Simulation summary

- amorphous InGaZnO4 of low density (4.75 g/cm³), O atom (bonded to 1 In and 2 Ga; 2.87 Å from the defect) at an O vacancy holding one H (charge +1; as H on metal; the missing O was bonded to 2 In and 1 Ga; nearest metals Ga at 1.9 Å, In at 2.1 Å, In at 2.5 Å, Ga at 3.3 Å and In at 3.7 Å): r2SCAN (remark: such values missed their lab check; a learned potential made the glass) quadrupole coupling C_Q of ¹⁷O 5.67 MHz, field-gradient asymmetry η 0.54